Simulation summary

At the EAM (force field) level, Ti3Cu (space group I4/mmm) (remark: doubtful: it relaxed to a cell whose proportions differ from the given one's by over 8%) shows a bulk modulus of 103 GPa.
At the r2SCAN-L level, Ag2ZnSiS2Te2 (space group Fmm2) shows a formation energy of -0.32 eV per atom.
At the PBEsol level, ZrSiC2 (space group P3m1) shows an elastic constant C33 of 224.5 GPa, an elastic constant C44 of 33.37 GPa, a Poisson's ratio (Hill average) of 0.355, a longitudinal speed of sound in a polycrystal of 7.212 km/s, a transverse speed of sound in a polycrystal of 3.417 km/s and an elastic Debye temperature of 485.0 K.
At the HISS+SOC level, AgAuAlGaSe4 (space group I-4) shows a hole mass (harmonic mean over directions) of 0.354 m_e.
According to r2SCAN+rVV10, V3S2 (space group I4/mmm) has a lattice constant a of 3.083 Å, a lattice constant c of 15.36 Å, a density of 4.936 g/cm³ and a mean distance to the nearest neighbour of 2.400 Å.
According to r2SCAN, Ag3VTe4 (space group P-43m) (+2% biaxial strain in the (110) plane, other dimensions held) (remark: without LO-TO splitting) has a highest zone-center phonon of 261 cm⁻¹.
At the PBEsol level, LuCo2Ge2 (space group I4/mmm) (+1.5% uniaxial strain along [001]) (remark: without LO-TO splitting) shows a highest zone-center phonon of 319 cm⁻¹.
At the r2SCAN level, CuCd2InS4 (space group I-42m) (remark: without LO-TO splitting) shows a highest zone-center phonon of 306 cm⁻¹.